{"formula": "SrAgZnSi2", "sg": "I-4m2, tetragonal", "xc": "OFR2", "density of electronic states g(E) within roughly 0.2 eV on either side of the Fermi level [states/eV per atom]": 0.230}
{"formula": "MgCd3O4", "sg": "Cmmm", "xc": "r2SCAN", "density [g/cm^3]": 7.183, "mean nearest-neighbour distance [Å]": 2.250, "a [Å]": 6.542, "lattice parameter b [Å]": 9.245, "unit-cell parameter c [Å]": 3.253, "mean Cd-site bond distance (CN = 6) [Å]": 2.345}
{"formula": "Cs2NaNbSe4", "sg": "I-42m, tetragonal", "xc": "LDA", "lowest optical phonon frequency at Γ (imaginary shown as negative) [cm-1]": 37.93}
{"formula": "ZnCd3SeTe3", "sg": "Pmm2, orthorhombic", "xc": "GLLB-SC", "hole effective mass mh* harmonically averaged over directions [mₑ]": 0.206}
{"formula": "AgMg2AlO4", "sg": "I-42m, tetragonal", "xc": "PBEsol", "ΔHf [eV atom⁻¹]": -2.26}
{"formula": "RbCrSe2", "sg": "I-4m2, tetragonal", "xc": "SevenNet-0 (machine-learned potential)", "remark": "doubtful: it relaxed to a cell whose proportions differ from the given one's by over 8%", "volume [Å³ per atom]": 29.5}
{"formula": "GaAl2As2Bi", "sg": "Cm, monoclinic", "xc": "rev-vdW-DF2", "volume [Å³ per atom]": 26.2}
{"formula": "beta-zirconium monosilicide", "sg": "Cmcm, orthorhombic", "case": "under uniaxial strain of +2.4% in the [010] direction", "xc": "PBEsol", "density of electronic states g(E) within roughly 0.2 eV on either side of the Fermi level [states/eV per atom]": 0.285, "average vF [10⁵ m/s]": 5.146, "strain-induced change in total energy [meV per atom]": 9.326, "uniaxial stress (+ tensile, − compressive) [GPa]": 7.088}
{"formula": "GaAl5PAs5", "sg": "P3m1, trigonal", "case": "(0001) biaxial strain, ε = +2.4%", "xc": "r2SCAN", "strain-induced change in total energy [meV per atom]": 13.97, "mean in-plane normal stress in the tension-positive convention [GPa]": 3.993}
{"formula": "CuCdGaSe3", "sg": "Cm, monoclinic", "xc": "GW (G0W0 from HSE06)", "calculated E_gap [eV]": 0.78}
{"formula": "B3 beryllium telluride", "xc": "r2SCAN", "orientationally averaged electronic relative permittivity εr,∞": 6.882, "direction-averaged n(0)": 2.623, "birefringence Δn (ne − no)": 0.000, "measured": "electronic permittivity = 7 (zinc blende, 298 K, infrared reflection), refractive index = 2.65 (at 589 nm)"}
{"formula": "NaPN2", "sg": "Fd-3m, cubic", "xc": "PBEsol", "remark": "without LO-TO splitting", "highest Γ-point phonon frequency [cm-1]": 1362}
{"formula": "YScB4", "sg": "P6/mmm, hexagonal", "xc": "HSE12", "remark": "without LO-TO splitting", "highest Γ-point phonon frequency [cm-1]": 784}
{"formula": "CdHg3STe3", "sg": "R3m, rhombohedral", "xc": "PBEsol", "G_VRH [GPa]": 12.58, "Young's modulus (Voigt–Reuss–Hill average) [GPa]": 34.45, "elastic stiffness coefficient c11 [GPa]": 62.12, "elastic stiffness coefficient c12 [GPa]": 34.37, "elastic stiffness coefficient c13 [GPa]": 31.72, "elastic stiffness coefficient c33 [GPa]": 74.84}
{"formula": "IrPdCuGa", "sg": "F-43m, cubic", "xc": "rev-vdW-DF2", "density of electronic states g(E) within roughly 0.2 eV on either side of the Fermi level [states/eV per atom]": 0.347, "average vF [10⁵ m/s]": 5.694, "G_VRH [GPa]": 64.08, "Young's modulus (Voigt–Reuss–Hill average) [GPa]": 173.6, "elastic stiffness coefficient c11 [GPa]": 241.7, "elastic stiffness coefficient c12 [GPa]": 178.1}
{"formula": "ordered Ge0.25Si0.75", "sg": "P-4m2, tetragonal", "case": "3 GPa", "xc": "GW (G0W0 from PBE)", "calculated E_gap [eV]": 0.74}
{"formula": "PbHg2ZnTe4", "sg": "P-4m2, tetragonal", "xc": "HISS+SOC", "calculated E_gap [eV]": 0.67}
{"formula": "VSn", "sg": "I4/mmm", "xc": "r2SCAN", "resistivity–mean free path product in the basal plane [10⁻¹⁶ Ω m²]": 10.99, "(ρλ)_c [10⁻¹⁶ Ω m²]": 58.42, "relative energy vs. the P6/mmm polymorph [meV per atom]": 42.32}
{"formula": "Au2Ga2Se3Te", "sg": "C2, monoclinic", "xc": "r2SCAN0", "calculated smallest valence-to-conduction band gap at the same k-point [eV]": 1.782}
{"formula": "Sn2GeSi5", "sg": "P3m1", "case": "+0.8% biaxial strain in the (0001) plane", "xc": "TPSS", "density of electronic states g(E) within roughly 0.2 eV on either side of the Fermi level [states/eV per atom]": 0.079, "strain-induced change in total energy [meV per atom]": 1.415, "mean in-plane normal stress in the tension-positive convention [GPa]": 1.229}
{"formula": "cobalt sulfarsenide", "sg": "P2_13, cubic", "case": "with the lattice vectors of RhAsS", "xc": "LDA", "calculated E_gap [eV]": 0.63, "measured": "unstrained CoAsS (cobaltite, Pca21): band gap = 0.6 eV (298 K)"}
{"formula": "orthorhombic yttrium indium oxide", "xc": "r2SCAN", "ΔHf [eV atom⁻¹]": -2.82}
{"formula": "Pb3Ge5", "sg": "Amm2", "case": "+2.25% biaxial strain in the (010) plane", "xc": "PBEsol", "density of electronic states g(E) within roughly 0.2 eV on either side of the Fermi level [states/eV per atom]": 0.264, "strain-induced change in total energy [meV per atom]": 4.373, "mean in-plane normal stress in the tension-positive convention [GPa]": 0.932}
{"formula": "Nb3VS10", "sg": "Pm, monoclinic", "xc": "r2SCAN+D3(BJ)", "ΔHf [eV atom⁻¹]": -0.87}